Formula; Space group; Functional; Remark; Electron effective mass [electron masses]
triclinic ordered CsGaBr2.5Cl0.5; P1, No. 1; DFT-PBEsol; -; 0.82
monoclinic Ba2SrIn2As2P2; Cm, No. 8; DFT-PBEsol; doubtful: the gap is so narrow that the bands may be inverted; 0.28
Cs2SrZnI2Br4; I4/mmm; DFT-PBEsol; -; 0.30
rhombohedral YAlCO; R-3m, No. 166; DFT (LDA); -; 0.38
trigonal CaInAlCl6; P312, No. 149; optPBE-vdW; -; 0.84
monoclinic Ca3Ga2As4; C2/c, No. 15; DFT-PBEsol; -; 0.32
orthorhombic LiGaSTe; I2_12_12_1, No. 24; HISS; -; 0.35
tetragonal Tl2MnCl5Br; I4mm, No. 107; r²SCAN+rVV10; -; 0.66
monoclinic HgIn2Se2Te2; C2, No. 5; r²SCAN+rVV10; -; 0.10
Ba2NI; R-3m; DFT-PBEsol; -; 0.53
Rb4SeTe; R-3m; vdW-DF3-opt1; -; 0.29
orthorhombic ordered Sr0.25Ba0.75S; Cmmm, No. 65; DFT-PBEsol; doubtful; 0.41
trigonal ordered BeCd0.5Zn1.5Te3; P3m1, No. 156; DFT-r2SCAN; -; 0.15
trigonal CaTlO6I; P312, No. 149; DFT-PBEsol; -; 0.40
monoclinic ordered KLiTe0.75Se0.25; Pm, No. 6; optPBE-vdW; -; 0.26
tetragonal ordered In0.6Ga0.4P; I-4m2, No. 119; DFT-r2SCAN; -; 0.10
tetragonal Cs2Mg2SbBi; P4mm, No. 99; optPBE-vdW; -; 0.27
monoclinic RaSnCl5F; Cm, No. 8; MVS; -; 0.59
cubic Ba2AuP; Fm-3m, No. 225; DFT-r2SCAN; -; 0.17
KBa2O6At; R-3; DFT-PBEsol; -; 0.73
tetragonal Sr4BiTe2Br; I4/mmm, No. 139; DFT-r2SCAN; doubtful; 0.37
rhombohedral Na4BaP2; R-3m, No. 166; DFT-r2SCAN; -; 0.18
monoclinic SiCO2Cl; C2/m, No. 12; DFT-PBEsol; doubtful; 7.31
Sn3P4; P-43m; DFT-r2SCAN; -; 0.33
Na2HgSiS2Se2; Fmm2; mTASK; -; 0.29
CaMn3O6; R3; DFT-PBEsol; -; 1.79
rhombohedral Cu2TiBr6; R-3, No. 148; rVV10; doubtful; 1.95
triclinic CaC2N2SeS; P-1, No. 2; r²SCAN+SOC; doubtful: it relaxed to a cell whose proportions differ from the given one's by over 8%; 1.44
triclinic Ba3As3P3N8O6; P1, No. 1; DFT-r2SCAN; -; 0.57
Ti2SnO6; P-31m; DFT-PBEsol; -; 0.77
La2H2Te2SeS; Pm; WC; doubtful; 1.04
tetragonal Cs5AuCl4; I4/mmm, No. 139; DFT-PBEsol; -; 0.43